Calculated properties

[r²SCAN with half a core hole] amorphous In-Zn oxide (In:Zn = 1:5), O atom (neighbours Zn at 1.96 Å (which has 4 O), Zn at 2.00 Å (4 O), Zn at 2.12 Å (4 O), In at 2.24 Å (6 O)), defect-free, quenched sample 6, 1 eV broadening, energy scale calibrated to ZnO's measured peak (remark: not checked against measurements; a learned potential made the glass): O K-edge absorption cross section at the 1st of 2 peaks = 0.86 Mb, O K-edge absorption cross section at the 2nd of 2 peaks = 1.15 Mb
[r²SCAN with half a core hole] amorphous In-Ga-Zn-O (In:Ga:Zn = 3:1:2), O atom (neighbours In at 2.13 Å (which has 5 O), In at 2.17 Å (5 O), Zn at 2.20 Å (5 O), In at 2.22 Å (5 O)), defect-free, melt-quenched sample 7, broadened by 1 eV, energy scale aligned to the experimental peak of ZnO (remark: not checked against measurements; a learned potential made the glass): O K-edge absorption cross section at the 1st of 3 peaks = 0.92 Mb, O K-edge absorption cross section at the 2nd of 3 peaks = 1.00 Mb, O K-edge XANES intensity at the top of peak 3 of 3 (as a cross section) = 0.76 Mb
[r²SCAN with a full core hole] a-GaZnO (Ga:Zn = 2:1), O atom (neighbours Ga at 1.85 Å (which has 4 O), Ga at 1.94 Å (5 O), Ga at 1.99 Å (4 O), Ga at 2.25 Å (5 O)), defect-free, melt-quenched sample 4, broadened by 1 eV, energy scale aligned to the experimental peak of ZnO (remark: not checked against measurements; a learned potential made the glass): O K-edge absorption cross section at the 1st of 4 peaks = 1.36 Mb, O K-edge absorption cross section at the 2nd of 4 peaks = 1.01 Mb, O K-edge XANES intensity at the top of peak 3 of 4 (as a cross section) = 0.96 Mb, σ_peak (O K-edge, peak 4 of 4) = 0.36 Mb
[r²SCAN with a full core hole] a-GaZnO (Ga:Zn = 1:1), O atom (neighbours Ga at 1.80 Å (which has 4 O), Zn at 1.95 Å (4 O), Zn at 1.98 Å (4 O); 3.4 Å from the defect) at an O vacancy (charge 0; the missing O was bonded to 2 Ga and 1 Zn; nearest metals Ga at 1.5 Å, Ga at 1.7 Å, Zn at 2.5 Å, Ga at 3.5 Å and Ga at 3.8 Å), spectrum broadened by 1 eV, photon energies calibrated using the experimental ZnO peak (remark: not checked against measurements; a learned potential made the glass): O K-edge absorption cross section at the 1st of 4 peaks = 1.00 Mb, O K-edge absorption cross section at the 2nd of 4 peaks = 0.76 Mb, O K-edge XANES intensity at the top of peak 3 of 4 (as a cross section) = 0.76 Mb, σ_peak (O K-edge, peak 4 of 4) = 0.49 Mb
[r²SCAN with half a core hole] amorphous In-Ga oxide (In:Ga = 2:1), O atom (neighbours Ga at 1.89 Å (which has 4 O), Ga at 1.93 Å (4 O), In at 2.17 Å (5 O), In at 2.56 Å (5 O); 1.69 Å from the defect) at an O vacancy (charge +2; the missing O was bonded to 3 In and 1 Ga; nearest metals In at 2.1 Å, Ga at 2.1 Å, In at 2.4 Å, In at 2.7 Å and Ga at 3.1 Å), 1 eV broadening, energy scale calibrated to ZnO's measured peak (remark: not checked against measurements; a learned potential made the glass): O K-edge absorption cross section at the 1st of 3 peaks = 1.40 Mb, O K-edge absorption cross section at the 2nd of 3 peaks = 1.27 Mb, O K-edge XANES intensity at the top of peak 3 of 3 (as a cross section) = 0.59 Mb
[r²SCAN with a full core hole] a-GaZnO (Ga:Zn = 1:5), O atom (neighbours Zn at 1.94 Å (which has 4 O), Zn at 1.96 Å (4 O), Zn at 1.97 Å (4 O), Zn at 1.99 Å (4 O)), defect-free, melt-quenched sample 7, broadened by 1 eV, energy scale aligned to the experimental peak of ZnO (remark: not checked against measurements; a learned potential made the glass): O K-edge absorption cross section at the 1st of 2 peaks = 1.30 Mb, O K-edge absorption cross section at the 2nd of 2 peaks = 0.53 Mb
[LAK with a full core hole on r²SCAN geometries] amorphous In-Ga-Zn oxide (In:Ga:Zn = 1:4:1), O atom (neighbours Ga at 1.84 Å (which has 4 O), Zn at 1.92 Å (4 O), In at 2.26 Å (5 O)), defect-free, quenched sample 5, 1 eV broadening, energy scale calibrated to ZnO's measured peak (remark: not checked against measurements; a learned potential made the glass): O K-edge absorption cross section at the 1st of 4 peaks = 0.98 Mb, O K-edge absorption cross section at the 2nd of 4 peaks = 0.97 Mb, O K-edge XANES intensity at the top of peak 3 of 4 (as a cross section) = 0.71 Mb, σ_peak (O K-edge, peak 4 of 4) = 0.46 Mb
[r²SCAN with a full core hole] a-InZnO (In:Zn = 1:2), O atom (neighbours Zn at 1.92 Å (which has 4 O), Zn at 1.98 Å (4 O), Zn at 1.98 Å (4 O), Zn at 1.99 Å (4 O)), defect-free, quenched sample 7, rearranged to a lower-energy structure, broadened by 1 eV, energy axis aligned to the experimental ZnO peak (remark: not checked against measurements; a learned potential made the glass): O K-edge absorption cross section at the 1st of 3 peaks = 1.36 Mb, O K-edge absorption cross section at the 2nd of 3 peaks = 0.57 Mb, O K-edge XANES intensity at the top of peak 3 of 3 (as a cross section) = 0.47 Mb